DFT results

dissociation of SiHBr2* into SiHBr* and Br* on the Si-terminated TiSi(210) surface (lattice parameters b < c < a) by RPBE//rev-vdW-DF2 → activation barrier from the adsorbed reactant 0.11 eV
ring-opening reaction of cyclo[C(CH2CH3)(O)CHCHCHCHCH]* to adsorbed CH3CH2C(O)CHCHCHCHCH over Mo(110) by RPBE//rev-vdW-DF2 → activation barrier from the adsorbed reactant 0.51 eV
Ni(CO)4* → Ni(CO)3* + CO* on Ni/Si-terminated NiSi(111) by r2SCAN+rVV10//rev-vdW-DF2 (remark: the same calculation in rev-vdW-DF2 missed its lab check) → activation barrier from the adsorbed reactant 0.21 eV, energy of the transition state relative to the gas-phase reactant -1.26 eV
dissociation of adsorbed SiH2SiH2 into 2 adsorbed SiH2 on Si-terminated PtSi(011) (lattice parameters b < a < c) by r2SCAN+rVV10//rev-vdW-DF2 (remark: the same calculation in rev-vdW-DF2 missed its lab check) → activation barrier from the adsorbed reactant 1.03 eV